Simulation summary

We ran PBEsol on Cd2TiSnO6 (R3) and found that its electron effective mass m* is 0.32 m_0.

We ran PBEsol on the (100) surface of rutile SnO2 (P42/mnm) (4.8 Å film) and found that its mean nearest-neighbour distance is 2.017 Å, its film thickness measured between the outermost atomic centers is 4.463 Å and its shortest interatomic distance is 2.011 Å.